Computed values

formula  case  functional  remark  result
CN on the Ni-terminated (100) surface of δ-Ni<sub>2</sub>Si (axes b < a < c) bearing 7.6 Si atoms per nm²  simulation cell of 1.05 nm² in the surface plane  r2SCAN+rVV10//rev-vdW-DF2  the same calculation in rev-vdW-DF2 missed its lab check on clean surfaces  formation energy relative to CH<sub>4</sub>(g), NH<sub>3</sub>(g) and H<sub>2</sub>(g) 2.89 eV; ΔΔE_ads vs. clean surface (positive = weaker binding) 0.77 eV
reaction SiI* → I* + Si* on Si/Ti-terminated Ti5Si3(0001)  -  harmonic transition-state theory on r2SCAN+rVV10//rev-vdW-DF2  the same calculation in rev-vdW-DF2 missed its lab check on barriers; run without spin, with rev-vdW-DF2's change with spin added; the program warned about an electronic state; the saddle is mainly another motion than the bond's breaking  log₁₀ of the forward rate constant k<sub>f</sub> (s⁻¹) at 200 °C 5.9; log₁₀ of the forward rate constant k<sub>f</sub> (s⁻¹) at 300 °C 7.0; log₁₀ of the forward rate constant k<sub>f</sub> (s⁻¹) at 400 °C 7.8; 300 °C reverse rate constant per site at unit coverages, log10(k/s⁻¹) -5.6
gaseous Ir(Me-amd)2  name: bis(N,N'-dimethylacetamidinato)iridium  G0W0@ωB97X-D3(BJ)//ωB97X-D3(BJ)  not checked against measurements  binding energy of occupied level 25 counted down from the HOMO, degenerate levels counted once 16.1 eV; binding energy of occupied level 26 counted down from the HOMO, degenerate levels counted once 16.2 eV; binding energy of occupied level 27 counted down from the HOMO, degenerate levels counted once 17.1 eV; binding energy of occupied level 28 counted down from the HOMO, degenerate levels counted once 20.8 eV; binding energy of occupied level 29 counted down from the HOMO, degenerate levels counted once 22.8 eV; binding energy of occupied level 30 counted down from the HOMO, degenerate levels counted once 23.6 eV
amorphous In-Ga-Zn oxide (In:Ga:Zn = 1:3:6)  Zn atom (neighbours O at 1.90, 1.91, 1.98 and 2.06 Å; nearest metal Ga at 2.87 Å; 2.47 Å from the defect) at an O vacancy (charge +2; the missing O was bonded to 1 In and 3 Zn; nearest metals Zn at 2.0 Å, Zn at 2.0 Å, In at 2.4 Å, Zn at 2.5 Å and Zn at 2.9 Å)  HSE06 ΔSCF on r2SCAN geometries  not checked against measurements; a learned potential made the glass; without the cell's charged background, about 0.2 eV higher per unit of positive charge  ΔE<sub>B</sub>(Zn 2p) with respect to the pristine-film Zn average 0.30 eV